We ran r²SCAN on HSE06 geometries on Al on C's site next to O on C's site in C in Fd-3m (charge -2, spin 1/2, about C1 symmetry, nucleus: C with 4 C at 1.53 to 1.55 Å, 2.33 Å from the atom with the most spin) (remark: in a test radical the isotropic part was over 25% off the all-electron value) and found that its isotropic ¹³C hyperfine coupling constant is 24.6 MHz and its axial component b of the carbon-13 hyperfine tensor (A∥ = a + 2b) is 2.02 MHz.

We ran HSE06 on r²SCAN geometries on a Zn atom (bonded to 5 O at 2.01 to 2.16 Å) in amorphous indium zinc oxide with an atomic In:Zn ratio of 1:5 (defect-free, melt-quenched sample 4) (remark: such values missed their lab check; a learned potential made the glass) and found that its ⁶⁷Zn C_Q is 20.2 MHz.

We ran HSE06 on r²SCAN geometries on the 12 Zn atoms in amorphous In-Ga-Zn oxide (In:Ga:Zn = 2:3:1) (defect-free, quenched sample 8) (remark: such values missed their lab check; a learned potential made the glass) and found that its ⁶⁷Zn C_Q magnitude averaged over all sites is 21.9 MHz and its average magnitude of C_Q(⁶⁷Zn) for the 10 Zn atoms bonded to 4 O is 24.7 MHz.

We ran optB88-vdW//rev-vdW-DF2 on SiH2Cl adsorbed at Ni/Si-terminated NiSi(111) with 1.9 nm⁻² of pre-adsorbed Me-amd (1.54 nm² cell, Me-amd: N,N'-dimethylacetamidinate) (remark: the same calculation in rev-vdW-DF2 missed its lab check on clean surfaces; the layer rearranges into a higher form than its reference, and a lower one may exist; the search may have missed a lower arrangement of the layer; the clean surface's cell may differ in width) and found that its ΔΔE_ads vs. clean surface (positive = weaker binding) is -0.02 eV.

We ran rev-vdW-DF2 on the reaction SiCl4* → SiCl3* + Cl* on Si-terminated Mo3Si(110) precovered with 16.3 O per nm² (1.35 nm² cell) (remark: this method missed its lab check on clean surfaces' barriers; the barrier may be too high, as the path starts above the reactants' lowest state; the surface itself rearranges; counts from the reactant's rearranged layer; the top may be too high, as its layer is in a higher form than the reactant's; the search may have missed a lower arrangement of the layer; may include a further rebuilding of the surface; the barrier may be too low, as DFT didn't follow the whole path; a lower path may have been missed) and found that its transition-state energy relative to the gas-phase reactant is 1.13 eV.

We ran r²SCAN ΔSCF on r²SCAN+rVV10 geometries on a surface Cl atom (bonded to In of the adsorbate; 1.5 Å above the adsorbate-free surface's top heavy atom) beside reacted InMe3 (split into CH3ClIn (with Cl from the slab, on Si) and C2H6 (with no bond to the surface)) on Si0.5Ge0.5(100)-(2×1), with one Cl on each dimer atom (coverage 0.82 per nm²) (remark: its lab check passed, but had no case like this; one random arrangement of the alloy; other products may be lower) and found that its Cl 2p3/2 BE (vs. E_vac of the adsorbate-free surface, one-point calibration to experiment) is 203.24 eV.

We ran r²SCAN+rVV10//rev-vdW-DF2 on the transfer of an acetylacetonate ligand from Ir(acac)(CO)2* to the Ir(100) surface, leaving Ir(CO)2* (acac: acetylacetonate) (remark: the same calculation in rev-vdW-DF2 missed its lab check; it probably has a faster way to split; only an estimate, as no saddle converged) and found that its activation energy from the adsorbed reactant is 0.59 eV and its transition-state energy relative to the gas-phase reactant is -3.51 eV.

We ran HSE06 on r²SCAN geometries on a Ga atom (bonded to 4 O; 3.38 Å from the defect) at an O vacancy holding one H (charge +1; as H on metal; the missing O was bonded to 1 In, 1 Ga and 1 Zn; nearest metals Ga at 1.9 Å, Zn at 1.9 Å, In at 2.2 Å, Ga at 3.5 Å and Ga at 3.5 Å) in a-InGaZnO4 (cooling rate 3 K/ps) (remark: such values missed their lab check; a learned potential made the glass) and found that its gallium-71 quadrupolar coupling C_Q is 19.0 MHz.

We ran DFT (r2SCAN) on 4H-SiC (P63mc) with Be on 1.56% of the C sites (7.6×10²⁰ cm⁻³) (periodic array of neutral dopants, site beside 4 Si (quasi-cubic), at the undoped r2SCAN lattice, site symmetry 3m, no spin-orbit coupling) (remark: not checked against measurements; another form is close in energy, and other methods may prefer it; the valence band edge is ill-defined) and found that its computed centre of gravity of the majority-spin impurity band in the band gap above the top of the valence band is 0.46 eV, its computed low-energy edge of the spin-majority impurity band (IB) in the forbidden gap, measured from the VB top is 0.11 eV, its computed upper limit of the majority-spin band of impurity gap states above the valence-band maximum (VBM) is 0.76 eV, its electron filling of the in-gap majority-spin dopant band is 100 %, its Be character of the majority-spin in-gap impurity band is 24 % and its projection of the spin-up (majority) in-gap impurity band onto the atoms adjacent to Be is 25 %.

When layered hexagonal (held flat) AlN with Hf on 2.08% of the cation sites and C on 2.08% of the anion sites (stress-free, one quasi-random Al47HfCN47 cell) is calculated with HSE06 on r²SCAN+rVV10 geometries (remark: not checked against measurements), the energy relative to the wurtzite phase is 207.1 meV per formula unit.

We ran HSE06 on r²SCAN geometries on a Ga atom (bonded to 4 O; 3.42 Å from the defect) at an O vacancy (charge +2; the missing O was bonded to 1 In and 2 Ga; nearest metals Ga at 1.8 Å, Ga at 2.3 Å, In at 2.5 Å, In at 3.1 Å and In at 3.4 Å) in amorphous indium gallium oxide with an atomic In:Ga ratio of 1:1 (remark: such values missed their lab check; a learned potential made the glass) and found that its gallium-71 quadrupolar coupling C_Q is 16.8 MHz.

We ran RPBE//rev-vdW-DF2 on SiH3Cl* dissociation into SiH2Cl* and H* on Si-terminated CoSi2(111) with 5.4 preadsorbed Co atoms per nm² (A = 1.12 nm²) (remark: an adsorbed state may be short-lived; it may split as it lands; DFT didn't follow the whole path) and found that its activation energy from the adsorbed reactant is 0.00 eV.